Calculated properties

DFT (PBEsol) run on CdAlGaS4 (I-4) finished: directional harmonic mean hole mass ⟨1/m_h*⟩⁻¹ = 0.496 mₑ
r2SCAN meta-GGA run on YGa2AlO6 (Cm) (remark: doubtful) finished: directional harmonic mean hole mass ⟨1/m_h*⟩⁻¹ = 5.393 mₑ
mBJ run on SnSi7C8 (Cm) finished: directional harmonic mean hole mass ⟨1/m_h*⟩⁻¹ = 0.714 mₑ
DFT-LDA run on cubic SrZrO3 (remark: doubtful) finished: directional harmonic mean hole mass ⟨1/m_h*⟩⁻¹ = 1.253 mₑ
PBE+D3(BJ) run on ordered Sn0.25Ge0.75O2 (Immm), +1.6% uniaxial strain along [010] finished: directional harmonic mean hole mass ⟨1/m_h*⟩⁻¹ = 1.374 mₑ
DFT (PBEsol) run on ordered CsCl0.6Br0.4 (Cmmm) finished: directional harmonic mean hole mass ⟨1/m_h*⟩⁻¹ = 1.216 mₑ, G_VRH = 10.22 GPa, Hill Young's modulus E_H = 25.61 GPa
DFT (PBE) run on Sc4InGaN6 (C2/m), -1.5% biaxial strain in the (001) plane (remark: doubtful) finished: directional harmonic mean hole mass ⟨1/m_h*⟩⁻¹ = 0.402 mₑ
r²SCAN+rVV10 run on ZrWO5 (I4mm) (remark: doubtful) finished: directional harmonic mean hole mass ⟨1/m_h*⟩⁻¹ = 1.576 mₑ
DFT (PBE) run on K2AuAs (Cmcm), -2% biaxial strain in the (001) plane (remark: doubtful) finished: directional harmonic mean hole mass ⟨1/m_h*⟩⁻¹ = 1.274 mₑ
DFT (PBEsol) run on NaHV2O6 (R3) (remark: doubtful) finished: directional harmonic mean hole mass ⟨1/m_h*⟩⁻¹ = 3.508 mₑ
DFT (PBE) run on SnZnTe2, 2D sheet finished: directional harmonic mean hole mass ⟨1/m_h*⟩⁻¹ = 0.186 mₑ
DFT (PBE) run on ScAlO3 (Cm), on the lattice of ScGaO3 (remark: doubtful) finished: directional harmonic mean hole mass ⟨1/m_h*⟩⁻¹ = 2.109 mₑ